* a 5-layer stack of InSe in AbbA CaaC AbbA BccB CaaC stacking, sites lettered from the bottom, anions in capitals: rev-vdW-DF2 with spin-orbit coupling (remark: not checked against measurements) ΔV (electrostatic potential averaged over atomic sites, layer 2 − layer 1, counted from the bottom) 33.7 mV, ΔV (electrostatic potential averaged over atomic sites, layer 3 − layer 2, counted from the bottom) -5.8 mV, ΔV (electrostatic potential averaged over atomic sites, layer 4 − layer 3, counted from the bottom) -9.4 mV, ΔV (electrostatic potential averaged over atomic sites, layer 5 − layer 4, counted from the bottom) -29.3 mV